Q: What does PBEsol give for ordered Sc0.25Ga0.25Al0.5N [P-42m] (applied [001]–[100] shear of +0.75%)?
A: The E_strain is 0.222 meV atom⁻¹ and the τ is 0.824 GPa.

Task: estimate the PBEsol result for a 2D sheet of SnTe (tin telluride) (uniaxial strain of -0.75% in the sheet plane, transverse to the shortest primitive vector).
Answer: E_strain 0.301 meV atom⁻¹ and uniaxial stress (tension positive) -0.257 N/m

Q: What does PBEsol give for hexagonal lithium peroxide [P63/mmc] (-0.5% strain applied along the [11-20] axis)?
A: The E_strain is 0.156 meV atom⁻¹ and the stress along the uniaxial loading direction (positive for tension) is -0.776 GPa.

Task: estimate the PET-OMat-S (machine-learned potential) result for ZrTaNbVC4 [R3m] (+3% biaxial strain in the (0001) plane, other dimensions held).
Answer: E_strain 36.84 meV atom⁻¹ and mean in-plane stress (negative in compression) 16.66 GPa